Computed values

[LDA on r2SCAN+rVV10 geometries] isolated slab with 5 metal-atom layers built from bulk ferroelectric Pca21 HfO₂ in the (111) orientation, polar axis along c, under +3% biaxial strain, clean surfaces (remark: not checked against measurements): E_rel of the parent bulk at equal strain (ref. unstrained bulk m-phase, P21/c) = 147.5 meV per cation, vacuum level (VL) offset of the +P face with respect to the −P face = -0.73 eV
[HSE06 on r2SCAN+rVV10 geometries] isolated slab with 8 metal-atom layers built from bulk ferroelectric Pca21 ZrO₂ in the (011) orientation, clean slab at -3% equibiaxial strain, polar axis along [001], surfaces named for the initial (as-cut) polarization direction (remark: not checked against measurements): E_rel of the parent bulk at equal strain (ref. unstrained bulk m-phase, P21/c) = 129.7 meV per cation
[HSE06 on r2SCAN+rVV10 geometries] unsupported (110) nanosheet comprising 6 cationic layers of t-Hf₀.₅Zr₀.₅O₂ (P42/nmc), indexed on a 3.6 × 3.6 × 5.2 Å cell, Hf and Zr in alternate planes, at +1.5% biaxial strain, bare, held to its symmetry (remark: not checked against measurements): E_rel of the parent bulk at equal strain (ref. unstrained bulk m-phase, P21/c) = 145.0 meV per cation